Computed values

transition-state theory with Eckart tunneling on ωB97M-V//ωB97X-D3(BJ) (ωB97X-V for some structures) predicts that the vapor-phase ligand metathesis of W(CH$_3$)F$_5$ with Al(CH$_3$)$_3$ giving W(CH$_3$)$_2$F$_4$ and Al(CH$_3$)$_2$F (remark: not checked against measurements; in ωB97M-V at 300 °C it's limited by collisions, so only an upper bound; overstated, as the saddle lies below the reactants) has a log₁₀[k$_∞$(100 °C)/(cm³ molec⁻¹ s⁻¹)] of -9.5, a log₁₀[k$_∞$(200 °C)/(cm³ molec⁻¹ s⁻¹)] of -9.5, a log₁₀[k$_∞$(300 °C)/(cm³ molec⁻¹ s⁻¹)] of -9.5 and a log₁₀[k$_∞$(400 °C)/(cm³ molec⁻¹ s⁻¹)] of -9.6.

rev-vdW-DF2 gives the reaction HfCl4(g) + Si3H8(g) → HfSi(s) + 2 SiCl2(g) + 4 H2(g) (remark: this method missed its lab check, putting depositions too far uphill) an electronic reaction energy ΔE$_r$ of 3.17 eV, a ΔG at 200 °C with each gas at 1 bar of 0.77 eV, a ΔG at 300 °C with each gas at 1 bar of 0.32 eV and a ΔG at 400 °C with each gas at 1 bar of -0.13 eV.

LAK with a full core hole on r2SCAN geometries predicts that an O atom (neighbours Zn at 1.92 Å (which has 4 O), Ga at 2.07 Å (5 O), Zn at 2.24 Å (5 O), In at 2.30 Å (5 O), In at 2.34 Å (5 O); 2.88 Å from the defect) at an O vacancy (charge +2; the missing O was bonded to 3 In and 1 Zn; nearest metals In at 2.3 Å, In at 2.3 Å, In at 2.4 Å, Zn at 2.8 Å and Zn at 3.3 Å) in amorphous In-Ga-Zn oxide (In:Ga:Zn = 2:1:3) (1 eV broadening, energy scale calibrated to ZnO's measured peak) (remark: not checked against measurements; a learned potential made the glass) has an absolute height of the 1st of 3 peaks in the oxygen K-edge absorption spectrum of 0.96 Mb, a X-ray absorption cross-section σ at the 2nd of 3 O K-edge peaks of 0.85 Mb and a σ$_{abs}$ at the 3rd of 3 O K-edge peaks of 0.69 Mb.

RPBE at r2SCAN's lattice predicts that the N$_{\mathrm{P}}$–Si$_{\mathrm{In}}$ pair in indium phosphide (InP) (trigonal C_3v center, charge q = +1) has a d(N–Si) at the defect (64-atom host supercell, 1 k-point) of 1.804 Å.